DFT results

According to DFT-PBEsol, Br replacing Cl in PbFCl-type BaFCl (site fraction 1/8) has a lattice parameter a of 4.383 Å, a c-axis length of 7.224 Å, an average nearest-neighbor distance at the 9-coordinate dopant site of 3.330 Å and a ΔV/V (per-atom volumes) of 1.114 %.
According to DFT-PBEsol, the (0001) hexagonal RbSn$_{3}$ surface (space group P6$_{3}$/mmc, #194) (film thickness 8.1 Å) has a vacuum work function of 2.25 eV.
According to DFT-PBE, MgZnCd4O6 (space group C2) has a mixing energy relative to MgZn$_{5}$O$_{6}$ and MgCd$_{5}$O$_{6}$ in the C2 structure of 7.887 meV per atom.
At the DFT (r2SCAN) level, the (0001) D019 Ti$_{3}$Ga surface (space group P6$_{3}$/mmc, #194) (film thickness 6.9 Å) shows an average nearest-neighbor distance of 2.768 Å, a z$_{max}$ − z$_{min}$ of the slab's atomic positions of 4.668 Å and a closest atom–atom distance of 2.741 Å.
According to AM05, the (001) monoclinic ordered Si$_{0.5}$Ge$_{0.5}$ surface (space group C2/m, #12) (13.4-Å-thick slab passivated with hydrogen) has a VBM depth below vacuum of 4.55 eV.
According to DFT-PBE, a neutral vacancy on the O sublattice (next to 1 Si) in tetragonal Zr$_{2}$SiGeO$_{8}$ (space group I$\bar{4}$, #82) (24-atom supercell, elemental reference states) (remark: doubtful: it includes the strain energy of another functional's geometry) has an E$_{form}$ of 5.56 eV.
At the revTPSS level, rhombohedral NaTaN$_{2}$ (space group R$\bar{3}$m, #166) (remark: doubtful: it includes the strain energy of another functional's geometry) shows an enthalpy of formation of -0.90 eV per atom.
According to PBE+D3, the (11$\bar{2}$0) trigonal ordered ZnS$_{0.75}$Se$_{0.25}$ surface (space group P3m1, #156) (film thickness 3.8 Å) (remark: doubtful: it includes the strain energy of another functional's geometry) has an E$_{surf}$ of 0.53 J/m^2.
According to GFN1-xTB (tight binding), monoclinic Al$_{2}$GaAs$_{3}$ (space group Cc, #9) has an atomic volume of 22.4 Å³/atom.
According to DFT-PBE, a neutral vacancy on the Al sublattice (site 1 of 3) in monoclinic InAl$_{5}$ (space group C2/m, #12) (indium-rich, 36 atoms/cell) (remark: doubtful) has an E$_{form}$ of 0.30 eV.
According to DFT-PBE, a neutral N interstitial in TiGa3N4 (space group Pm-3m) (32-atom cell) has a near-Fermi-level density of states (DOS, window half-width ≈ 0.4 eV) of 0.247 states/eV per atom.
At the SevenNet-l3i5 (machine-learned potential) level, tetragonal MnNiAl$_{2}$ (space group P4/mmm, #123) shows an atomic volume of 12.6 Å³/atom.
At the DFT-PBE level, the (100) tetragonal LuRu$_{2}$Si$_{2}$ surface (space group I4/mmm, #139) (film thickness 8.3 Å) shows a near-Fermi-level density of states (DOS, window half-width ≈ 0.2 eV) of 0.688 states/eV per atom.
According to DFT-PBEsol, zinc-blende GaN (space group F$\bar{4}$3m, #216) has a lattice parameter a of 4.496 Å, a calculated density of 6.119 g/cm3, an average nearest-neighbor distance of 1.947 Å and a mean separation ⟨d⟩ between nitrogen and its 4 closest neighbors of 1.947 Å. When it is measured, a = 4.52 Å (cubic, 300 K) and the density is 6.095 g/cm³ (zincblende).
According to DFT-PBEsol, a neutral H interstitial defect in kotoite-type Mg$_{3}$B$_{2}$O$_{6}$ (44 atoms/cell) has a max. displacement of host atoms of 0.337 Å.
According to DFT-PBE, Ni substituting for Ru in Ru (space group Fm-3m) (1 in 27) has a substitutional energy of 0.15 eV.